cesium aluminum selenide (CsAlSe2) (C2/c) by r²SCAN+rVV10 → formation energy -1.39 eV per atom
Zr2Mn3Ni intermetallic (R-3m) by r²SCAN → formation energy -0.25 eV per atom
gadolinium aluminum oxide (Gd4Al4O11) (Pm) by r²SCAN → formation energy -3.40 eV per atom
FeCoSb4 (P2/m) by r²SCAN → formation energy 0.00 eV per atom
Pb4Hf3TeO13 (R3m) by HSE06 → formation energy -2.19 eV per atom
FeCu3Si8P12 (P1) by r²SCAN → formation energy -0.25 eV per atom
cadmium zinc sulfide (Cd2ZnS3) (Cmc21) by r²SCAN+rVV10 → formation energy -0.84 eV per atom
DyPdSn intermetallic (Pnma) by r²SCAN → formation energy -0.99 eV per atom
cadmium beryllium sulfide (CdBeS2) (I-42d) by r²SCAN+rVV10 → formation energy -0.98 eV per atom
3R-copper aluminum oxide by r²SCAN → formation energy -2.29 eV per atom
lead lutetium tantalate (I4/m) by HSE06 → formation energy -2.38 eV per atom
Ca4Zn3Al intermetallic (Pmm2) by r²SCAN → formation energy -0.25 eV per atom
palladium selenide (Pd3Se4) (Fd-3m) by r²SCAN → formation energy -0.33 eV per atom
strontium iridium germanide (SrIr2Ge2) (I4/mmm) by PBEsol → formation energy -0.66 eV per atom
barium niobium oxide (Ba13Nb14O42) (P-1) by HSE06 → formation energy -2.91 eV per atom
ordered BiSe0.5S2.5 (Cmcm) by r²SCAN+rVV10 → formation energy -0.07 eV per atom
magnesium hafnium nitride (MgHf2N3) (Pnma) by r²SCAN+rVV10 → formation energy -1.85 eV per atom
Cu2MgSiSe3S (Pmn21) by r²SCAN → formation energy -0.70 eV per atom
Sc24Ge8N16F (P-6m2), NM calculation by r²SCAN → formation energy -1.71 eV per atom
Mn5Co3 intermetallic (Im-3m) by r²SCAN → formation energy -0.15 eV per atom
sodium yttrium tungsten oxide (NaYW2O8) (C2/m) by r²SCAN → formation energy -2.75 eV per atom
calcium lead oxide (CaPbO2) (Pmmn) by r²SCAN+rVV10 → formation energy -2.07 eV per atom
LaSiTe3 (P21/c) by r²SCAN+rVV10 → formation energy -1.02 eV per atom
potassium tetraperoxoniobate (I-42m) by r²SCAN → formation energy -1.54 eV per atom